Simulation summary

## hydroxylated monoclinic ZrO2(-111), with 4.5 bridging OH per nm², Si atom (bonded to 3 C and Cl) of intact adsorbed SiMe3Cl, coverage 0.75 per nm²
r2SCAN+rVV10 results
remark: at best metastable, as a reacted form is lower
smallest bond length d(Si–C): 1.85 angstrom
maximum bond distance r_max(Si–C): 1.86 angstrom
Si-Cl bond distance: 2.10 angstrom
height along the surface normal, measured from the adsorbate-free slab's topmost heavy atom: 2.7 angstrom